Computed values

1. low-density amorphous InGaZnO4 (4.75 g/cm³), O atom (bonded to 2 In and 1 Ga; 3.50 Å from the defect) at an O vacancy holding one H (charge +1; as H on metal; the missing O was bonded to 2 In and 1 Ga; nearest metals Ga at 1.9 Å, In at 2.4 Å, In at 2.9 Å, Zn at 3.3 Å and Zn at 4.0 Å): HSE06 on r²SCAN geometries (remark: such values missed their lab check; a learned potential made the glass) ¹⁷O quadrupolar coupling constant C_Q 5.31 MHz